DFT results

According to r²SCAN+rVV10, a surface O atom (bonded to Ga, and to W of the adsorbate; 0.6 Å below the adsorbate-free surface's top heavy atom) beside the adsorbed product of the step O-WF5* + H2O → O-WF4(OH)* + HF (earlier: WF6 binds at O-H and loses F as HF) on OH-terminated amorphous InGaZnO₄ (6.9 OH nm⁻²) (surface coverage 0.86 nm⁻²) (remark: one small patch, and a learned potential made the glass; the surface is metastable, as it has a lower form; the product may have lower forms) has an internuclear distance of the oxygen-gallium bond of 1.89 Å and an O–W(ads) bond length of 1.80 Å.